Simulation summary

LAK run on Si3 V2 W3 Zr1 in Amm2, No. 38 (remark: doubtful: it includes the strain energy of another functional's geometry) finished: mixing energy relative to ZrWSi and VWSi in the P-62m structure = 39.04 meV atom⁻¹